Compound, Space group, Case, Method, Remark, EA [eV]
triclinic NbSe2Cl2, P-1, "two-dimensional crystal, 1 monolayer", rVV10, -, 4.35
rhombohedral tellurium(VI) oxide (TeO3), R-3c, "(10-10) surface, slab thickness = 7.2 Å", LDA, -, 7.62
wolframite-type GaTaO4, P2/c, "(001) surface, 7.4 Å film", r²SCAN, -, 3.62
rhombohedral ZnCd4SSe4(11-20) surface, R3m, slab thickness = 6.3 Å, r²SCAN, -, 3.94
monoclinic Sn2Te5(100) surface, C2/m, slab thickness = 11.7 Å, r²SCAN, -, 3.85
monoclinic SrGe2I6, C2/m, "two-dimensional crystal, 1 monolayer", vdW-DF2, -, 4.05
monoclinic Al3Ga2P5(100) surface, C2, slab thickness = 17.3 Å, HSE06, -, 4.37
CdSnAsSb, R3m, "(11-20) surface, 4.4 Å film", r²SCAN, -, 4.16
InGa3N2Sb2, Cm, "(010) surface, 3.8 Å film", r2SCAN+SOC, -, 3.19
cubic CrNaRb2F6(110) surface, Fm-3m, slab thickness = 8.9 Å, r2SCAN+rVV10, -, 2.47
monoclinic CsCl2(010) surface, C2/m, slab thickness = 9.4 Å, HLE16, -, 5.69
monoclinic PbLiCsSe2(100) surface, C2/m, slab thickness = 7.6 Å, HSE03+SOC, -, 2.53
rhombohedral Bi2Se2Te, R3m, "two-dimensional crystal, 3 layers thick", r2SCAN+rVV10, doubtful, 4.48
PbSn2SSe2, I4/mmm, "(110) surface, 11.8 Å film", r²SCAN, -, 3.34
orthorhombic CdBeSe2(100) surface, Pmn2_1, slab thickness = 5.8 Å, r²SCAN, -, 3.62
trirutile nickel(II) antimonate(100) surface, -, slab thickness = 4.7 Å, HSE06, -, 5.89
orthorhombic ZnHgTe2(100) surface, Pna2_1, slab thickness = 7.7 Å, PBEsol, -, 3.96
CuV2O6, P-1, "(110) surface, 6.4 Å film", HISS, -, 5.03
Mn2CdBr6, -, two-dimensional crystal, PBEsol, -, 4.32
tetragonal Ga2GeTe(110) surface, I-42d, slab thickness = 16.8 Å, WC, -, 3.93
cubic BiNa2Cs(110) surface, Fm-3m, slab thickness = 11.5 Å, r²SCAN, -, 1.93
rhombohedral ScRbTe2(11-20) surface, R-3m, slab thickness = 8.5 Å, HSE06, -, 2.57
SrSnS2, P21/m, "(100) surface, 8.4 Å film", r2SCAN+D3(BJ)-ATM, -, 2.94
monoclinic Sb6S4Te5, Cm, "two-dimensional crystal, 2 layers thick", r2SCAN+rVV10+SOC, doubtful, 4.50
monoclinic SrGeV2O8(110) surface, C2/m, slab thickness = 9.2 Å, BLYP, -, 5.42
trigonal Al3InN2As2(11-20) surface, P3m1, slab thickness = 9.1 Å, PBEsol, -, 4.63
gallium chloride (GaCl3), -, two-dimensional crystal, MGGAC, -, 3.62
monoclinic Ga3N2P(100) surface, C2, slab thickness = 15.2 Å, PBEsol, -, 4.45
tetragonal SrTe2(100) surface, I4/mcm, slab thickness = 10.4 Å, mBEEF, -, 3.75
triclinic NiCO5, P1, "two-dimensional crystal, 1 monolayer", rVV10, "doubtful: the run may have ended in a false, metastable or unconverged electronic or spin state", 6.27
monoclinic SnGeSTe, Pm, "two-dimensional crystal, 2 layers thick", HSE06, doubtful, 4.63
monoclinic In2TeSe, Cm, "two-dimensional crystal, 4 layers thick", HISS, doubtful, 4.06